{"formula": "near-interface oxygen vacancy in a-Al2O3/a-InGaZn4O7", "case": "distance from interface 2 into the amorphous InGaZn4O7: 0.2 Å", "xc": "DFT-HSE06", "remark": "one site in one model; a metastable level; the glass itself may hold the carrier; this method missed its lab check", "+1/0 trap level above the valence band edge of amorphous InGaZn4O7 [eV]": 2.09}
{"formula": "single oxygen vacancy flanked by 2 N that substitute for 2 O, near the interface of amorphous HfO2 on amorphous InGaZn4O7", "case": "distance from interface 1 into the amorphous HfO2: 0.2 Å", "xc": "DFT-HSE06", "remark": "one site in one model; a metastable level; the glass itself may hold the carrier; the defect moves or rebonds away from this site; this method missed its lab check", "+2/+1 trap level above the valence band edge of amorphous InGaZn4O7 [eV]": 2.23}